Computed values

Formula	Symmetry	Method	Remark	Mixing enthalpy with respect to Imm2 ScNi2Pt2Au and Imm2 ScNi2Pt2Zn [meV per atom]
Sc2Ni4Pt4ZnAu	Pmm2	HSE	doubtful: it includes the strain energy of another functional's geometry	-7.753